Computed values

La3In4Ge (I4/mcm) by DFT-r2SCAN (remark: doubtful: the cell's symmetry or starting geometry may have kept it from a lower structure) => density of states N(E) averaged over approximately E_F ± 0.4 eV 0.613 states/eV per atom
Y₅As₃ (No. 193), hafnium on the yttrium site (15-fold site), 1 in every 20 substituted by DFT-r2SCAN => density of states N(E) averaged over approximately E_F ± 0.4 eV 0.638 states/eV per atom